First-principles data

lone Co atom adsorbed on Cl-covered Si(100)-2×1 (two Cl per dimer, one on each Si atom) by transition-state theory on HSE06//r2SCAN+rVV10 with r2SCAN+rVV10's prefactor (remark: the same calculation in r2SCAN+rVV10 missed its lab check on barriers; it lies within the top layers, so is no ordinary adatom; may depend on the cell and k-mesh; functionals disagree on its spin) -> adatom hop rate per path along the easy diffusion direction at 25 °C 4300 s⁻¹, adatom hop rate per path along the easy diffusion direction at 100 °C 330000 s⁻¹, adatom hop rate per path along the easy diffusion direction at 250 °C 4.8e+07 s⁻¹, adatom hop rate per path along the easy diffusion direction at 400 °C 7.6e+08 s⁻¹
single Pd atom adsorbed on Cu(111) by transition-state theory on r2SCAN+rVV10 (remark: this method missed its lab check on barriers; only a scale, as the barrier is under 3 kT) -> adatom hop rate per path along the easy diffusion direction at 25 °C 3.2e+11 s⁻¹, adatom hop rate per path along the easy diffusion direction at 100 °C 4.5e+11 s⁻¹, adatom hop rate per path along the easy diffusion direction at 250 °C 6.8e+11 s⁻¹, adatom hop rate per path along the easy diffusion direction at 400 °C 8.5e+11 s⁻¹
a single Mo adatom on W(100) by transition-state theory on r2SCAN+rVV10 (remark: this method missed its lab check on barriers; the slab's magnetism may be an artefact) -> adatom hop rate per path along the easy diffusion direction at 25 °C 3.8e-19 s⁻¹, adatom hop rate per path along the easy diffusion direction at 100 °C 6.8e-13 s⁻¹, adatom hop rate per path along the easy diffusion direction at 250 °C 9e-06 s⁻¹, adatom hop rate per path along the easy diffusion direction at 400 °C 0.080 s⁻¹
one ruthenium adatom on a 1×1 commensurate tungsten overlayer two atomic layers thick on Mo(110) by transition-state theory on PBEsol with r2SCAN+rVV10's prefactor (remark: not checked against measurements; the added element's arrangement is assumed) -> adatom hop rate per path along the easy diffusion direction at 25 °C 0.0021 s⁻¹, adatom hop rate per path along the easy diffusion direction at 100 °C 2.1 s⁻¹, adatom hop rate per path along the easy diffusion direction at 250 °C 5500 s⁻¹, adatom hop rate per path along the easy diffusion direction at 400 °C 440000 s⁻¹
a single H adatom on Al(111) by transition-state theory on RPBE with r2SCAN+rVV10's prefactor (remark: the same calculation in r2SCAN+rVV10 missed its lab check on barriers) -> adatom hop rate per path along the easy diffusion direction at 25 °C 5.8e+10 s⁻¹, adatom hop rate per path along the easy diffusion direction at 100 °C 1.9e+11 s⁻¹, adatom hop rate per path along the easy diffusion direction at 250 °C 7.7e+11 s⁻¹
single Sn atom adsorbed on Co(0001) by transition-state theory on r2SCAN+rVV10 with RPBE's prefactor (remark: this method missed its lab check on barriers) -> adatom hop rate per path along the easy diffusion direction at 25 °C 1.7e+10 s⁻¹, adatom hop rate per path along the easy diffusion direction at 100 °C 3.6e+10 s⁻¹
Si/θ-TaN(0001) (single adatom, clean Ta-terminated surface) by transition-state theory on rev-vdW-DF2 (remark: the same calculation in r2SCAN+rVV10 missed its lab check on barriers) -> adatom hop rate per path along the easy diffusion direction at 25 °C 390000 s⁻¹, adatom hop rate per path along the easy diffusion direction at 100 °C 1e+07 s⁻¹, adatom hop rate per path along the easy diffusion direction at 250 °C 4.4e+08 s⁻¹, adatom hop rate per path along the easy diffusion direction at 400 °C 3.5e+09 s⁻¹
single Rh atom adsorbed on Ru(10-10) by transition-state theory on RPBE with PBEsol's prefactor (remark: the same calculation in r2SCAN+rVV10 missed its lab check on barriers; the slab's magnetism may be an artefact) -> adatom hop rate per path along the easy diffusion direction at 25 °C 150000 s⁻¹, adatom hop rate per path along the easy diffusion direction at 100 °C 5.1e+06 s⁻¹, adatom hop rate per path along the easy diffusion direction at 250 °C 2.9e+08 s⁻¹, adatom hop rate per path along the easy diffusion direction at 400 °C 2.7e+09 s⁻¹